First-principles data

| Compound | Symmetry | Case | Theory | Result |
|---|---|---|---|---|
| Hf$_{0.875}$Mo$_{0.125}$O$_{2}$ | P2$_{1}$/c | random alloy | r2SCAN meta-GGA | mean nearest neighbour distances (Hf–O) 2.14 Å; mean nearest neighbour distances (Mo–O) 2.11 Å |
| (Al$_{0.9375}$Lu$_{0.0625}$)$_{2}$O$_{3}$ | R$\bar{3}$c | random alloy | r2SCAN meta-GGA | mean nearest neighbour distances (Al–O) 1.92 Å; mean nearest neighbour distances (Lu–O) 2.16 Å |
| Ni$_{0.25}$Mg$_{0.75}$O | Fm$\bar{3}$m | random alloy | r2SCAN+U | mean nearest neighbour distances (Ni–O) 2.10 Å; mean nearest neighbour distances (Mg–O) 2.10 Å |
| Bi$_{2}$Sb$_{2}$Te$_{3}$ | R$\bar{3}$m | random alloy | r2SCAN+rVV10 | mean nearest neighbour distances (Bi–Bi) 3.06 Å; mean nearest neighbour distances (Bi–Sb) 2.99 Å; mean nearest neighbour distances (Bi–Te) 3.15 Å; mean nearest neighbour distances (Sb–Sb) 2.90 Å; mean nearest neighbour distances (Sb–Te) 3.10 Å |